Calculations on hexagonal Lu2TeS in P6_3/mmc, hexagonal with DFT (LDA) yield a mean density of states in a window of roughly ±0.2 eV centred on E_F of 0.222 states/eV per atom and an energy per atom referenced to the R-3m structure of -57.79 meV/atom. Calculations on cubic MgHf3N4 in Pm-3m, cubic with BLYP yield a Voigt-Reuss-Hill Poisson ratio ν_VRH of 0.213, a longitudinal sound speed in the polycrystalline material of 6.444 km s⁻¹, a shear sound speed (polycrystalline) of 3.891 km s⁻¹ and a θ_D from the mean sound velocity of 563.8 K. Calculations on tetragonal Rh5Pt4 in I4/mmm, tetragonal (+0.75% uniaxial strain along [110]) with SevenNet-l3i5 (machine-learned potential) yield a total energy per atom referenced to zero strain of 0.346 meV/atom and an axial stress under uniaxial loading (tensile positive) of 1.001 GPa. With r2SCANh, we obtain for orthorhombic Cd2Pb2SeTe3 in Amm2, orthorhombic a strong optical absorption onset E_onset at 10 μm⁻¹ of 2.328 eV, an optical reflectivity at a wavelength of 589 nm of 29.57 %, an optical constant n at 589 nm of 3.378, an extinction coefficient k at 589 nm of 0.137, an optical constant n at 193 nm of 1.206 and an extinction coefficient k at 193 nm of 1.914. Calculations on rhombohedral Mo2W5 in R-3m, rhombohedral (on the lattice of Ta2W5) with r2SCAN+D3(BJ)-ATM+SOC yield a mean density of states in a window of roughly ±0.2 eV centred on E_F of 0.423 states/eV per atom. With PBEsol+U+SOC, we obtain for monoclinic cesium uranyl tetrachloride in C2/m, monoclinic (+4.5% biaxial strain in the (010) plane, other dimensions held) a calculated E_g of 2.89 eV. Calculations on Al8PAs3Sb4 in C2 (-0.75% uniaxial strain along [010]) with DFT-PBEsol yield a V/N of 25.5 Å³/atom. With DFT-PBEsol, we obtain for trigonal PbZn5S5Se in P3m1, trigonal a ΔE_f of -0.67 eV per atom. With SevenNet-0 (machine-learned potential), we obtain for tetragonal W5Rh in P4/mmm, tetragonal (on the lattice of Cr5Rh) a bulk modulus B of 753 GPa. Calculations on monoclinic Nb4Pt2In5 in P2/m, monoclinic with PET-MAD-S 1.6 (machine-learned potential) yield a V/N of 19.0 Å³/atom. With DFT-r2SCAN, we obtain for monoclinic HfTi2Zn2Al2 in C2/m, monoclinic (+2.25% biaxial strain in the (001) plane) a lattice parameter a of 8.555 Å, a unit-cell parameter b of 5.969 Å, a c of 9.440 Å, a ρ of 6.491 g/cm3, a mean nearest-neighbor separation of 2.654 Å and a shortest Ti nearest-neighbour distance of 2.782 Å. Calculations on cubic RuBi2 in Fm-3m, cubic with DFT-HSE06 yield a mean density of states in a window of roughly ±0.2 eV centred on E_F of 0.551 states/eV per atom, an average v_F of 7.079 10⁵ m/s and an energy per atom referenced to the C2/m structure of 65.77 meV/atom.